Calculations on alpha-Bi2O3 (P21/c) (at 15 GPa) with r2SCAN (remark: without LO-TO splitting) yield an ω_max(Γ) of 580 cm-1. Calculations on Mg2Cd4S3Se3 (P3m1, No. 156) (-1% isotropic strain within the (0001) plane) with PBEsol (remark: without LO-TO splitting) yield an ω_max(Γ) of 364 cm-1. With PBEsol, we obtain for chalcopyrite-type CuPN2 (remark: without LO-TO splitting) an ω_max(Γ) of 976 cm-1. Calculations on ordered In0.2Ga0.8Sb (I-4, No. 82) with r2SCAN (remark: without LO-TO splitting) yield an ω_max(Γ) of 218 cm-1. Calculations on LiSnSb (P3m1, No. 156) with rev-vdW-DF2 (remark: without LO-TO splitting) yield an ω_max(Γ) of 197 cm-1. Calculations on TiTaGaC (P-3m1, No. 164) (-1.5% isotropic strain within the (0001) plane) with r2SCAN (remark: without LO-TO splitting) yield an ω_max(Γ) of 697 cm-1. Calculations on Cu2MgSnS2Se2 (C2, No. 5) with r2SCAN (remark: without LO-TO splitting) yield an ω_max(Γ) of 349 cm-1. With PBEsol, we obtain for In2Al2N3As (Pmm2) (remark: without LO-TO splitting) an ω_max(Γ) of 616 cm-1. With r2SCAN, we obtain for double perovskite Ba2InTaO6 (remark: without LO-TO splitting) an ω_max(Γ) of 817 cm-1. With rVV10, we obtain for In4SSeTe4 (Pm, No. 6) (with the lattice vectors of Sb4SSeTe4) (remark: without LO-TO splitting) an ω_max(Γ) of 223 cm-1. With HSE06, we obtain for SrPtSn2Si (I4mm, No. 107) (remark: without LO-TO splitting) an ω_max(Γ) of 358 cm-1. Calculations on Sb2Se2Te (R-3m) (-3% uniaxial strain along [11-20]) with LDA (remark: without LO-TO splitting) yield an ω_max(Γ) of 195 cm-1. Calculations on Sr4GeSe5 (I4, No. 79) with r2SCAN (remark: without LO-TO splitting) yield an ω_max(Γ) of 193 cm-1. With rVV10, we obtain for FeC2N2S2 (C2/m, No. 12) ([100] axis strained uniaxially by -1.5%) (remark: not the ground state; without LO-TO splitting) an ω_max(Γ) of 2052 cm-1. Calculations on FeB-type TiSi (+1.12% [100]/[010] shear strain) with HSE06 (remark: without LO-TO splitting) yield an ω_max(Γ) of 474 cm-1. With r2SCAN+D3(BJ)-ATM, we obtain for Ca2CdSeO6 (R-3, No. 148) (remark: without LO-TO splitting) an ω_max(Γ) of 720 cm-1. Calculations on ordered HgSe0.6Te0.4 (R3m, No. 160) (with the lattice vectors of Cd5Se3Te2) with r2SCAN (remark: without LO-TO splitting) yield an ω_max(Γ) of 173 cm-1. Calculations on C2HgN2Se2 (P21/c, No. 14) with HSE06+D3 (remark: without LO-TO splitting) yield an ω_max(Γ) of 2284 cm-1. With PET-OMat-S (machine-learned potential), we obtain for WMoSi2C4 (P3m1, No. 156) (remark: without LO-TO splitting) an ω_max(Γ) of 790 cm-1. Calculations on Cu2CdGeSe2Te2 (Fmm2, No. 42) with PBEsol (remark: without LO-TO splitting) yield an ω_max(Γ) of 238 cm-1. Calculations on Zr2Ru3Sn (P-3m1) with PET-OMat-S (machine-learned potential) (remark: without LO-TO splitting) yield an ω_max(Γ) of 211 cm-1. With PBEsol, we obtain for HfTiSnO6 (P312, No. 149) (pressure: 4.5 GPa) (remark: without LO-TO splitting) an ω_max(Γ) of 733 cm-1. With HSE06, we obtain for MgHfZn (I4mm, No. 107) (remark: without LO-TO splitting) an ω_max(Γ) of 228 cm-1. With HSE06, we obtain for Be2ZnCdTe4 (Pc, No. 7) (remark: without LO-TO splitting) an ω_max(Γ) of 464 cm-1.